First-principles data

Calculations on Rb2PuO2Cl4(100) surface (C2/m) (Rb termination above O) with r²SCAN+rVV10 yield a Δz of surface Rb (positive away from the slab center) of -0.19 Å.
With DFT-HSE06, we obtain for the (110) face of titanium platinum bismuth antimonide Ti3Pt4Bi2Sb2 (I-42m) (Pt termination above Ti2Bi2, from the bulk band edges) a valence band maximum below the vacuum level of 4.4 eV.
With DFT-r2SCAN, we obtain for a small electron polaron in Ca3SeS2 (P-3m1) (remark: no self-trapped carrier was found) a trapping energy of 0.00 eV.
Calculations on FeB-type YbCu(210) surface (Cu termination above Yb) with DFT-r2SCAN yield a mean of the two principal surface stresses (tension positive) of 0.3 N/m.